Simulation summary

- ordered Ge₀.₂₅Si₀.₇₅O₂ (space group P2/m), -1% biaxial strain in the (010) plane: GGA-PBEsol a-axis lattice constant 4.205 Å, b-axis lattice constant 2.745 Å, c-axis lattice parameter 8.435 Å, density ρ 4.857 g/cm³, average nearest-neighbour interatomic distance 1.788 Å, minimum first-shell coordination distance d_min of Ge 1.841 Å